Simulation summary

[r2SCAN-D4//ωB97X-D3(BJ)] CF2CN + H⁻ channel of DEA to gaseous CHF2CN, parent molecule: difluoroacetonitrile (remark: not checked against measurements): thermochemical threshold at 0 K = 3.07 eV
[rev-vdW-DF2] reaction star-C4* → CCC* + C* on Ni/Si-terminated NiSi(111), star-C4: three bare carbon atoms around a fourth (remark: the surface itself rearranges): breaking C–C bond length in the transition state = 2.17 Å, ν_imag of the transition state (magnitude, slab frozen) = 341 cm-1, Bader charge on the adsorbate in the transition state (net) = -4.08 e, zero-point energy contribution to the forward activation barrier = -0.07 eV
[ωB97M-V//ωB97X-D3(BJ)] gaseous HOCl, name: hypochlorous acid: Cl 3p contribution to the orbital from which the electron is removed in vertical ionisation = 57 %, O 2p contribution to the orbital from which the electron is removed in vertical ionisation = 42 %, rms radius of the hole orbital for vertical ionization = 1.3 Å
[LAK] D011 Al3Ni, after r2SCAN structural relaxation, unit cell with c < a < b: v_F (Fermi-surface average) = 7.50 ×10⁵ m/s
[DFT-r2SCAN] InGaZnO4 (amorphous, low density, 5.53 g/cm³), O atom (bonded to 1 In and 2 Ga; 3.48 Å from the defect) at an O vacancy holding two H (charge +2; as one H on metal and a hydroxyl; the missing O was bonded to 2 In and 1 Zn; nearest metals In at 2.1 Å, In at 2.1 Å, Zn at 2.6 Å, Zn at 3.6 Å and Zn at 3.6 Å) (remark: such values missed their lab check; a learned potential made the glass): nuclear quadrupole coupling constant C_Q of ¹⁷O = 5.61 MHz, EFG asymmetry parameter η = 0.06
[rev-vdW-DF2] the reaction CH3CNCH3* → CH3NCCH2* + H* on Cu(111) (remark: this method missed its lab check): transition-state energy relative to the adsorbed reactant = 1.50 eV
[DD-PBE0 on HSE06 geometries] monoclinic HfO2 in P21/c, hafnium-site molybdenum (Mo_Hf), charge 0, spin 1, about C1 symmetry, nucleus: Hf with 7 O at 2.04 to 2.25 Å, 3.41 Å from the atom with the most spin: Voronoi spin population of the atom = 0.004 electrons
[DFT-HSE06] OZn, helium interstitial (He_i), at the global minimum of its migration energy profile (remark: not checked against measurements): algebraically smallest eigenvalue of P_ij, the elastic dipole tensor, in the 0 charge state (positive if the crystal expands) = 2.0 eV, intermediate eigenvalue of the elastic dipole tensor in charge state 0 (positive for lattice expansion) = 3.3 eV, maximum eigenvalue of the elastic dipole tensor P_ij for q = 0 (positive = expansive) = 3.3 eV
[rev-vdW-DF2] Mo in place of one Al atom 1.1 Å below the Al-terminated Al3Ta(110) surface: height h of Mo above the top atoms of the bare surface = -1.24 Å, Mo off-centering distance = 0.19 Å, distance from the molybdenum atom to its nearest aluminum neighbor = 2.73 Å, distance from the molybdenum atom to its nearest tantalum neighbor = 2.78 Å, Bader net atomic charge Q(Mo) = -0.79 e, maximum host-atom displacement = 0.11 Å
[HSE06 (partly with r2SCAN force constants) + T-matrix and Boltzmann transport] 4H-CSi, boron interstitial (B_i), 4H, q = +3, n_def = 1×10²⁰ cm⁻³, without phonon-carrier scattering, isotropic average (remark: the same calculation in r2SCAN missed its lab check on dopants that give free carriers; the defect's scattering is probably a little low; from a small supercell, whose images affect the defect strongly): κ_lat at 300 K with defect-induced IFC changes alone (defect mass set to zero) = 349 W/mK
[rev-vdW-DF2] Ta(HCl)(NH)Cl4 on N-terminated ε-TaN(10-11) (remark: this method missed its lab check): formation energy referenced to solid Ta and gas-phase HCl, NH3 and H2 = -7.06 eV
[r2SCAN+rVV10] zirconium-doped wurtzite Al0.75Sc0.25N (6.25% of the cation sites) with 2.08% compensating cation vacancies, (0001) film, ε_xx = ε_yy = +3%, single SQS cell (Al32Sc12Zr3N48): mean Born effective charge of Al, ⊥ c = 2.66 e, average Born effective charge of Al along the c axis = 2.88 e, mean Born effective charge of Sc, ⊥ c = 2.98 e, average Born effective charge of Sc along the c axis = 3.51 e, mean Born effective charge of Zr, ⊥ c = 3.84 e, average Born effective charge of Zr along the c axis = 4.71 e
[DFT-HSE06] P at the S position paired with a vacancy of S across the layer in a free-standing 2H-MoS2 monolayer (remark: not checked against measurements): association energy (energy released on pairing) for neutral defects = 0.24 eV
[DFT-r2SCAN] amorphous oxide of In and Zn in the atomic ratio 1:5, O atom (bonded to 1 In and 3 Zn; 2.34 Å from the defect) at interstitial H (charge -1; as a hydroxyl; nearest metals Zn at 2.4 Å, Zn at 2.5 Å, Zn at 2.5 Å, Zn at 2.5 Å and Zn at 2.6 Å) (remark: not checked against measurements; a learned potential made the glass; it may ionize in a larger cell; metals trap two of the electrons, and in HSE06 such forms are almost never as stable as charge +1; without the cell's charged background, about 0.2 eV higher per unit of positive charge; with the core hole its sign may differ): initial-state O 1s core-level shift (CLS) from the mean O binding energy in the defect-free film = 0.15 eV, initial-state O 1s core-level shift (CLS) from the same atom's binding energy in the pristine structure = -0.15 eV
[HSE06-D3//r2SCAN+rVV10] CHF3 adsorbate on a bare β-Si3N4(0001) slab, coverage 0.67 per nm², reacted: split into CHF (on N) and 2 × F (on Si), 2 C-F bonds opened (remark: not checked against measurements; the surface is metastable, as it has a lower form; other products may be lower): reactive adsorption energy from the gas (negative if exothermic) = -5.15 eV
[r2SCAN + a Boltzmann size-effect model] NaCl-type AsSn, single-crystalline, (110) top surface, in-plane current with I ⟂ [1-10], specularity parameter p = 0 at all surfaces (remark: not checked against measurements; its bulk resistivity comes from a calculation that missed its lab check; the phonons aren't converged): film resistivity ρ at t = 5 nm, T = 295 K = 15.1 μΩ-cm, film resistivity ρ at t = 10 nm, T = 295 K = 12.3 μΩ-cm, film resistivity ρ at t = 20 nm, T = 295 K = 10.8 μΩ-cm
[ωB97M-V/C-PCM//B3LYP-D4 with no outer waters] the aqueous equilibrium [Fe(H2O)6]³⁺ + C2H4N4 ⇌ [Fe(C2H5N4)(OH)(H2O)4]³⁺ + H2O, ligand, in any protonation state: 3-amino-1,2,4-triazole (remark: the same calculation in ωB97M-V/SMD missed its lab check): log₁₀ K_bind (25 °C) = 12.3
[rev-vdW-DF2] CH3CH* dissociation to CH3C* + H* at the (321) surface of molybdenum (remark: this method missed its lab check): transition-state energy relative to the adsorbed reactant = 0.27 eV
[rev-vdW-DF2] decomposition of adsorbed CH3NCH to adsorbed CH3N and adsorbed CH on N/Ti-terminated TiN(100) (remark: not checked against measurements): energy of reaction with all species adsorbed separately = 1.22 eV
[PBE0-D3(BJ)] gas-phase reaction B(OtBu)3 + NH3 → B(NH2)(OtBu)2 + tBuOH (remark: not checked against measurements): enthalpy of reaction at 298 K = 34.9 kJ mol⁻¹, reaction entropy at 298 K and 1 bar = 51 J/(mol K)
[optB86b-vdW] AbA-BcB-CbC-AcA-stacked 4-layer MoSe2, anion positions in capital letters, lowest atomic plane first (remark: not checked against measurements): lattice constant (fixed at the monolayer value) = 3.291 Å, E_b per interface = 25.10 meV/Å², potential step (top vacuum minus bottom vacuum) = 0.0 mV, P_2D (out of plane, positive upward) = 0.000 pC/m
[PBE0-D3(BJ)] gaseous TaEtCl4: Ta-C bond length (central atom to ligand) = 2.138 Å, shortest Ta-Cl bond in the coordination sphere of the central atom = 2.265 Å, longest Ta–Cl distance from central atom to ligand = 2.313 Å, IAO partial charge of the central Ta atom = 1.35 e, atoms-in-molecules (AIM) charge of the central Ta atom = 2.51 e
[PBEsol ΔSCF on HSE06 geometries] HfO2 with an interfacial layer of SiO2 on Si0.5Ge0.5(001) strained to match silicon, Si atom (bonded to 3 Si at 2.33 to 2.39 Å and 1 Ge at 2.40 Å; 1.7 Å into the Si0.5Ge0.5 from the Si0.5Ge0.5/SiO2 interface at the channel's lower face) in a stack (remark: atoms' shifts narrowly missed their lab check; one small model of the interface; the alloy is an ordered stand-in; the frozen core made Si's shifts 12% too large in test molecules): ΔBE(Si 2p) vs. the Si0.5Ge0.5 interior mean = -0.13 eV, Si 2p core-level shift in the initial-state approximation, referenced to the mean line inside the Si0.5Ge0.5 = -0.26 eV, screening contribution to the Si 2p binding energy shift relative to the average in the Si0.5Ge0.5 interior = 0.13 eV
[RPBE//rev-vdW-DF2] the reaction Al(CH3)Cl* → Al(CH3)* + Cl* on Al/Ni-terminated NiAl(110) (remark: no saddle was found on the path): activation energy along the proposed path, from the adsorbed reactant = 0.51 eV